Simulation summary

Calculations on an O atom (neighbours Ga at 1.82 Å (which has 4 O), Zn at 1.86 Å (3 O), Zn at 1.88 Å (3 O); 3.32 Å from the defect) at an O vacancy (charge 0; the missing O was bonded to 1 In, 1 Ga and 1 Zn; nearest metals In at 1.7 Å, Ga at 1.7 Å, Zn at 2.4 Å, Ga at 3.0 Å and Zn at 3.7 Å) in amorphous InGaZnO4 of low density (4.75 g/cm³) with HSE06 on r2SCAN geometries (remark: such values missed their lab check; a learned potential made the glass) yield a quadrupole coupling C_Q of ¹⁷O of 5.28 MHz and a field-gradient asymmetry η of 0.14.

With r2SCAN+rVV10//rev-vdW-DF2, we obtain for the reaction MoF5* + SiH3* → MoF4* + SiH3F* on Si-terminated hexagonal MoSi2(10-11) (remark: this method puts whole depositions too far uphill; the surface itself rearranges) a reaction energy (each species adsorbed separately) of 0.49 eV.

Calculations on WP2 (Cmc21, no. 36) with rev-vdW-DF2 yield a shortest P-P distance of 2.172 Å, a shortest P-W distance of 2.492 Å and a shortest W-W distance of 3.181 Å.

With rev-vdW-DF2, we obtain for SiBr3Cl* → SiBr2Cl* + Br* on the Si-terminated TaSi2(10-12) surface a Si-Br distance in the transition state (breaking bond) of 2.37 Å, a magnitude of the transition state's imaginary frequency (rigid slab) of 77 cm-1, a net Bader charge on the adsorbate in the transition state of -0.21 e and a zero-point correction to the forward barrier of -0.02 eV.

With PBEsol on rescaled r2SCAN geometries, we obtain for a freestanding (010) thin film (t = 1.84 nm) of NiSi (Pnma, no. 62) (at 300 K, for charge transport in the [001] direction in a slab of 11 atomic planes) (remark: not checked against measurements) a ballistic conductance per width of 10.9 G₀/nm, a ballistic conductance per cross-sectional area of 0.462 ×10¹⁵ S/m², a ratio to the bulk's ballistic conductance per area of 0.903 and a ratio to the bulk's conductivity (at the same constant relaxation time) of 0.635.

With PBE0-D3(BJ)//ωB97X-D3(BJ), we obtain for the gas-phase DI channel e⁻ + RuHCl2 → 2e⁻ + RuHCl⁺ + Cl (remark: not checked against measurements) a thermochemical threshold energy at 0 K of 12.32 eV.

With r²SCAN, we obtain for interstitial Na in diamond (C) a Bader charge of the Na atom (defect charge +1) of 0.74 e and a Bader charge of the Na atom (defect charge 0) of 0.74 e.

Calculations on Ir replacing Si in quartz (SiO2) (P3221, no. 154) (charge -3, spin 1, about C1 symmetry, nucleus: Ir with 4 O at 1.91 to 2.18 Å and 1 Si at 2.23 Å, part of the defect and with the most spin) with HSE06 (remark: transition-metal guests' couplings missed their lab check; the ground state is unsure; much of the isotropic part may be the PAW potential's error; the PAW potential made test molecules' isotropic parts too large; the orbital term is left out, and may be large; the isotropic part lacks core polarization; in a test radical the isotropic part was over 25% off the all-electron value) yield a principal ¹⁹³Ir hyperfine value (smallest in size) of 63.4 MHz, a principal ¹⁹³Ir hyperfine value (middle in size) of 92.9 MHz and a principal ¹⁹³Ir hyperfine value (largest in size) of 119 MHz.

Calculations on gaseous MoHCl4⁻ (triplet, anion of: tetrachlorohydridomolybdenum) with ωB97X-D3(BJ) yield a zero-point energy of 0.323 eV, a lowest harmonic wavenumber of 73 cm-1 and a highest harmonic wavenumber of 2014 cm-1.

Calculations on a Ga atom (bonded to 4 O at 1.81 to 1.98 Å) in amorphous indium-gallium oxide (3:1 In:Ga) (quenched, defect-free, sample ID 3) with r2SCAN with semicore states (remark: such values missed their lab check; a learned potential made the glass) yield a quadrupole coupling C_Q of ⁷¹Ga of 24.1 MHz.

Calculations on In2O3 (Ia-3) with Lu on 6.25% of the In sites (1.9×10²¹ cm⁻³) (periodic array of neutral dopants, site beside 6 O, at the undoped r2SCAN lattice, site symmetry 2, no spin-orbit coupling) with TASK on r2SCAN geometries (remark: the same calculation in HSE06 missed its lab check; another form is close in energy, and other methods may prefer it) yield a computed change in the band gap on doping (between the host-like band edges) of 0.203 eV.

With B3LYP-D4/C-PCM with 12 explicit outer waters, we obtain for aqueous [HfCl(OH)(H2O)6]²⁺ (dodecahedral, singlet) a mean bond length from Hf to Cl of 2.566 Å, a mean bond length from Hf to hydroxide of 2.058 Å, a mean bond length from Hf to water of 2.282 Å, a number of hydrogen bonds donated to the outer waters of 12 and a number of hydrogen bonds accepted from the outer waters of 3.

Calculations on a freestanding (100) thin film (t = 0.55 nm) of IrSi (Pnma, no. 62) (slab of 6 atomic layers cleaved to leave Si 1.00 Å above the underlying Ir plane on each face) with PBEsol on rescaled r2SCAN geometries (remark: this method missed its lab check on elements' work functions) yield a work function of 5.20 eV.

With r2SCAN+rVV10, we obtain for CHF3 adsorbate on a bare m-ZrO2(-111) slab (adsorbed without dissociation, 0.75/nm²) a deformation energy of the surface of 0.06 eV, a deformation energy of the adsorbate of 0.05 eV, an interaction energy of the deformed adsorbate and surface of -0.84 eV, a nonlocal dispersion term of the adsorption energy of -0.23 eV, a zero-point energy change on adsorption of 0.02 eV and a highest harmonic wavenumber of the adsorbate of 3042 cm-1.

Calculations on an ordered monolayer of the phosphonic acid C6H6F9O3P (R-PO(OH)2 → RPO3H* + ½ H2, R = 1H,1H,2H,2H-perfluorohexyl) on bare W(110) (2.83 molecules per nm², 1 per cell) with rev-vdW-DF2 yield a number of gauche bonds in the tails of 0 per cell, a mean number of bonds to the surface of 3 per molecule and a mean bond length from the molecule's O to the surface's W of 2.27 Å.

Calculations on the gas-phase reaction HCl + cyclo[OSiH2OSiH2OSiH2OSiH2] → HOSiH2OSiH2OSiH2OSiH2Cl (second reactant: a molecular model of a siloxane ring of four Si; surface modeled: silica) with transition-state theory with Eckart tunneling on r2SCAN-D4//ωB97X-D3(BJ) (remark: not checked against measurements; part of the path wasn't followed, so the barrier may be higher) yield a log10 of the rate constant in cm³ molecule⁻¹ s⁻¹ (100 °C, high-pressure limit) of -24.2, a log10 of the rate constant in cm³ molecule⁻¹ s⁻¹ (200 °C, high-pressure limit) of -21.8, a log10 of the rate constant in cm³ molecule⁻¹ s⁻¹ (300 °C, high-pressure limit) of -20.3 and a log10 of the rate constant in cm³ molecule⁻¹ s⁻¹ (400 °C, high-pressure limit) of -19.1.